Computed values

Cr$_{2}$AlYSr$_{2}$O$_{7}$ (#46) was studied in r2SCAN+U, where its magnetic moment equals 0.0 μB per atom.